Nb<sub>3</sub>Rh<sub>2</sub>Bi<sub>2</sub> [I4/mmm] was studied in r2SCAN+rVV10, where its formation energy equals -0.1 eV per atom.
Within r2SCAN meta-GGA, Pd<sub>2</sub>CuAg<sub>5</sub> [P4/mmm] is found to have a density of 10.61 g/cm³, an energy above competing phases of 25 meV/atom, a cohesive energy of 3.36 eV/atom and a states at Fermi level of 0.26 per eV per atom.
RbYNi4As4 [P4/nmm] was studied in r2SCAN meta-GGA, where its magnetic moment equals 0.0 μB per atom.
The (10-12) surface of hcp Pb [P63/mmc] was studied in DFT (PBE), where its work function equals 3.8 eV. When Pb (Fm-3m) is measured, the work function is 4.04 eV.